{"compound": "Ag2BiZn2GaTe2O12", "space_group": "I41/acd, No. 142", "method": "r²SCAN", "bulk modulus B [GPa]": 121}
{"compound": "Sr2AgSc2Ge2VO12", "space_group": "I41/acd, No. 142", "method": "TASK", "computed energy difference ΔE_g between the smallest direct and fundamental band gaps in TASK [eV]": 0.00}
{"compound": "CrTiVO6", "space_group": "P42nm, No. 102", "method": "r2SCAN+U", "magnetization M [μ_B/atom]": 0.33}
{"compound": "Be7O6S", "space_group": "R3", "method": "r²SCAN", "volume [Å³ per atom]": 7.8}